SCAN+rVV10 run on HfNiAs2, (001) slab, roughly 13 angstroms thick, using the ordered phase's crystallographic axes, outermost arsenic atoms replaced by phosphorus finished: workfunction = 4.66 eV
r2SCAN+D3(BJ) run on SnCs2BrI3 (100) (No. 71), thickness t = 14.4 Å finished: conduction band minimum below the vacuum level = 3.10 eV
SCAN0 run on gray elemental selenium, substitutional manganese (MnSe), 11.1% Mn-doped finished: net μ_spin per cell = 3 μ_B, max. atomic spin moment ms = 3.833 μ_B
r2SCAN+D4 run on Al2AsBi (I-42d), neutral As interstitial, 32-atom cell, from the pure elements (remark: doubtful: it includes the strain energy of another functional's geometry) finished: ΔEf = 2.49 eV
GGA-PBEsol run on Sn6Ru4Ca (001) (No. 121), thickness t = 9.8 Å finished: workfunction = 4.61 eV
optB88-vdW run on Cd2Zn4S3Se3 (P3m1), neutral Zn vacancy (site 4 of 4), 48-atom cell finished: net μ_spin per cell = 0.004 μ_B, max. atomic spin moment ms = 0.001 μ_B
HSEsol run on SrRbSb (100) (No. 129), thickness t = 14.0 Å finished: theoretical E_gap = 1.26 eV
r²SCAN run on Co7V3 (No. 12), vanadium-site chromium (Cr_V) (next to 12 Co), on 1 of 9 sublattice sites finished: average DOS within approximately ±0.4 eV of the Fermi level = 0.946 states/eV per atom
r2SCAN+rVV10 run on hexagonal mercury monoxide, mercury-site nickel (NiHg), on 1 of 12 sublattice sites (remark: doubtful) finished: substitution energy E_sub = -0.44 eV
MACE-MPA-0 (machine-learned potential) run on MgBaO2 (No. 129) finished: lowest zone-center optical phonon frequency (negative if imaginary) = 75.71 cm⁻¹
optPBE-vdW run on Bi2GaBa7O2 (100) (No. 139), thickness t = 7.9 Å finished: average DOS within approximately ±0.2 eV of the Fermi level = 0.792 states/eV per atom
MACE-MPA-0 (machine-learned potential) run on AlNb4C2P (No. 187), neutral aluminum antisite on the niobium site (AlNb) (site 1 of 2), 32-atom host supercell, chemical potentials taken from the elemental phases finished: ΔEf = 2.20 eV